Crystal, Symmetry, Case, Method, Result, lab value
ScPdF6, P-1, -, PET-OMat-S (machine-learned potential), bulk modulus 20 GPa, -
Ti2IrSi2, Immm, -, DFT-r2SCAN, volume per atom 14.7 Å^3/atom, -
Cd2MgS2Te, I-4m2, -, DFT-r2SCAN, volume per atom 27.3 Å^3/atom, -
ScTiV2P2, I4mm, constrained to the ScZrV2P2 lattice, DFT-PBEsol, lowest zone-center optical phonon frequency (negative if imaginary) 179.1 cm^-1, -
Na4BaBi2, R-3m, -, PET-MAD-S 1.6 (machine-learned potential), elastic tensor component C44 11.60 GPa; Hill-averaged Poisson ratio 0.207; longitudinal sound velocity vl (polycrystalline) 2.950 km/s; polycrystalline shear wave velocity 1.794 km/s; Debye temperature (elastic) 183.6 K, -
CsN3, R-3m, -, DFT-PBEsol, Hill-averaged shear modulus GH 2.84 GPa; Young's modulus (Voigt–Reuss–Hill average) 7.98 GPa; elastic tensor component C11 16.54 GPa; elastic tensor component C12 9.26 GPa; elastic tensor component C13 12.55 GPa, -
MgSnO3, Imma, -, M06-HF, computed Eg 11.22 eV, "MgSnO3 (phase not stated): optical gap 3.38 eV (film, direct allowed, spray-deposited from 1:1 Mg:Sn solution, annealed at 500 C, Tauc plot)"
BaInGa2Ge, Imm2, -, DFT-PBEsol, longitudinal sound velocity vl (polycrystalline) 3.601 km/s; polycrystalline shear wave velocity 1.960 km/s; Debye temperature (elastic) 225.9 K, -